DFT results

substitutional Al on the Ti site at the coherent C54 TiSi₂(001)/O-terminated α-quartz SiO₂(0001) interface, one solute atom per 0.59 nm², matched at 1:1 surface cells, rotated by 0.1°, SiO2 strained by -2.9% and -3.4%, with a the shortest axis and c the longest by DFT-PBEsol (remark: not checked against measurements; an idealized interface, with no sites tried inside the SiO2; the solute relaxes over 1 Å off that site) -> solute binding energy at the most stable site relative to a substitutional site in bulk TiSi₂, negative if bound -2.42 eV
Ru replacing Ti at the (131) twin boundary in C54-phase TiSi₂, substituting for Ti 0.4 Å from the boundary plane, one solute atom per 0.73 nm², with a the shortest axis and c the longest by DFT-r2SCAN (remark: not checked against measurements) -> solute binding energy relative to a substitutional site in bulk TiSi₂, negative if bound 0.09 eV
Si substituting for Ti at the coincidence interface of C54 TiSi2(001) with bcc Ta(110), substituting for Ti 1.0 Å from the interface plane, one antisite atom per 1.18 nm², matched at 6:15 surface cells, rotated by 10.7°, Ta strained by 1.6% and 0.2%, with a the shortest axis and c the longest by DFT-r2SCAN (remark: not checked against measurements; an idealized interface, with no sites tried inside the Ta) -> solute binding energy relative to a substitutional site in bulk TiSi₂, negative if bound -3.22 eV
Si substituting for Ti at the metastable form of the coincidence interface of C54 TiSi2(001) with N-terminated TiN(111), substituting on the most compressed Ti site, one antisite atom per 1.38 nm², matched at 7:19 surface cells, rotated by 4.2°, TiN strained by -3.1% and -3.6%, with a the shortest axis and c the longest by DFT-r2SCAN (remark: not checked against measurements; an idealized interface, with no sites tried inside the TiN; the clean interface may be only metastable) -> solute binding energy relative to a substitutional site in bulk TiSi₂, negative if bound -1.62 eV
Cl substituting for Si at the coincidence interface of C54 TiSi2(001) with two sheets of graphene, one solute atom per 0.59 nm², matched at 1:4 surface cells, rotated by 0.1°, graphene strained by -2.8% and -3.4%, with a the shortest axis and c the longest by RPBE+D4 (remark: not checked against measurements; an idealized interface, with no sites tried inside the graphene) -> solute binding energy at the most stable site relative to a substitutional site in bulk TiSi₂, negative if bound -2.57 eV
Si substituting for Ti at the coincidence interface of C54 TiSi2(001) with Si-terminated 3C-SiC(111), substituting for Ti 1.1 Å from the interface plane, one antisite atom per 0.59 nm², matched at 3:7 surface cells, rotated by 10.7°, SiC strained by 1.6% and 1%, with a the shortest axis and c the longest by DFT-r2SCAN (remark: not checked against measurements; an idealized interface, with no sites tried inside the SiC; the antisite atom relaxes over 1 Å off that site) -> solute binding energy relative to a substitutional site in bulk TiSi₂, negative if bound -2.53 eV
Sb substituting for Si at the coincidence interface of C54 TiSi2(001) with Ru(0001), one solute atom per 0.79 nm², matched at 1:3 surface cells, rotated by 29.9°, Ru strained by 2% and 1.4%, with a the shortest axis and c the longest by DFT-r2SCAN (remark: not checked against measurements; an idealized interface, with no sites tried inside the Ru) -> solute binding energy at the most stable site relative to a substitutional site in bulk TiSi₂, negative if bound -0.08 eV